Calculated properties

amorphous InGaZnO4, O atom (bonded to 1 In, 1 Ga and 1 Zn at 1.80 to 2.10 Å), defect-free, quenched sample 3 by DFT (r2SCAN) (remark: such values missed their lab check; a learned potential made the glass) → C_Q(¹⁷O) 5.50 MHz, asymmetry parameter of the nuclear quadrupole interaction 0.45
amorphous In-Zn oxide (In:Zn = 2:1), O atom (bonded to 2 In and 2 Zn; 3.98 Å from the defect) at an O vacancy holding two H (charge +2; as one H on metal and a hydroxyl; the missing O was bonded to 4 In; nearest metals In at 2.1 Å, In at 2.2 Å, In at 2.7 Å, In at 3.1 Å and In at 3.5 Å) by HSE06 on r2SCAN geometries (remark: such values missed their lab check; a learned potential made the glass) → C_Q(¹⁷O) -3.43 MHz
In-Ga-Zn oxide (amorphous, 1:1:2 metal atomic ratio), O atom (bonded to 1 In, 1 Ga and 2 Zn; 3.07 Å from the defect) at interstitial H (charge +1; as a hydroxyl; nearest metals Ga at 2.4 Å, Zn at 2.6 Å, Zn at 2.8 Å, Ga at 2.8 Å and In at 3.0 Å) by HSE06 on r2SCAN geometries (remark: such values missed their lab check; a learned potential made the glass) → C_Q(¹⁷O) -3.12 MHz
amorphous In₂O₃ (a-In₂O₃), O atom (bonded to 4 In; 3.29 Å from the defect) at an O vacancy holding one H (charge +1; as H on metal; the missing O was bonded to 3 In; nearest metals In at 2.1 Å, In at 2.3 Å, In at 3.1 Å, In at 3.7 Å and In at 3.9 Å) by DFT (r2SCAN) (remark: such values missed their lab check; a learned potential made the glass; includes a lasting rearrangement of the glass) → C_Q(¹⁷O) -2.45 MHz, asymmetry parameter of the nuclear quadrupole interaction 0.44